Calculated properties

r²SCAN run on amorphous In-Ga-Zn oxide (In:Ga:Zn = 2:1:2), O atom (bonded to 1 In, 1 Ga and 1 Zn; to 2 In, 1 Ga and 1 Zn without the defect; 2.99 Å from the defect) at an O vacancy (charge +2; the missing O was bonded to 2 Ga and 1 Zn; nearest metals Zn at 2.1 Å, Ga at 2.3 Å, Ga at 2.8 Å, Zn at 3.1 Å and In at 3.1 Å) (remark: such values missed their lab check; a learned potential made the glass) finished: ¹⁷O C_Q = -3.57 MHz, quadrupole asymmetry parameter η = 0.73
r²SCAN run on low-density a-InGaZnO4 (ρ = 5.24 g/cm³), O atom (bonded to 1 In, 1 Ga and 1 Zn; 3.04 Å from the defect) at interstitial H (charge -1; as H on metal; nearest metals In at 1.8 Å, In at 2.9 Å, Zn at 3.3 Å, In at 3.4 Å and Zn at 3.5 Å) (remark: such values missed their lab check; a learned potential made the glass; usually not the lowest form at this charge) finished: ¹⁷O C_Q = 4.88 MHz, quadrupole asymmetry parameter η = 0.23
r²SCAN run on amorphous In-Zn-O with In:Zn = 1:3, O atom (bonded to 2 In and 2 Zn; 3.05 Å from the defect) (the lower in coupling of 2 such) at an O vacancy holding one H (charge +1; as H on metal; the missing O was bonded to 1 In and 3 Zn; nearest metals Zn at 2.0 Å, Zn at 2.0 Å, In at 2.4 Å, Zn at 2.4 Å and Zn at 3.2 Å) (remark: such values missed their lab check; a learned potential made the glass) finished: ¹⁷O C_Q = -0.78 MHz, quadrupole asymmetry parameter η = 0.74
LAK on r2SCAN geometries run on amorphous In-Ga-Zn oxide (In:Ga:Zn = 10:1:1), O atom (bonded to 4 In; 2.89 Å from the defect) at interstitial H (charge -1; as a hydroxyl; nearest metals In at 2.6 Å, Ga at 2.7 Å, In at 2.7 Å, In at 2.7 Å and In at 2.8 Å) (remark: such values missed their lab check; a learned potential made the glass; it may ionize in a larger cell; metals trap two of the electrons, and in HSE06 such forms are almost never as stable as charge +1; the sign means little, as η is near 1) finished: ¹⁷O C_Q = -2.13 MHz